Task: estimate the r²SCAN result for AlMoVGe₃ (Cm).
Answer: mean distance d_avg of the 10 nearest atoms from the Al site 2.714 angstrom

Q: What does PBEsol give for Au₄CdAl₃Ba₃ (Cm)?
A: The mean distance d_avg of the 10 nearest atoms from the Al site is 3.073 angstrom.